HSE06 gives Ra2BiTaO6 (space group P3m1) a calculated least direct gap of 4.54 eV, a density of 7.29 g/cm³ and an energy above competing phases of 179 meV/atom.